{"formula": "CoCp2 adsorbed on Ru(0001), with a quarter layer of O in hcp hollows (2×2)", "case": "coverage 0.99 per nm², intact", "xc": "r2SCAN+rVV10", "length of the shortest adsorbate-to-surface C-Ru bond [Å]": 2.23, "length of the shortest adsorbate-to-surface H-Ru bond [Å]": 1.82, "largest C-H bond length change upon adsorption [Å]": 0.106, "largest Co-C bond length change upon adsorption [Å]": -0.097, "largest adsorption-induced change in C-C bond length [Å]": 0.029}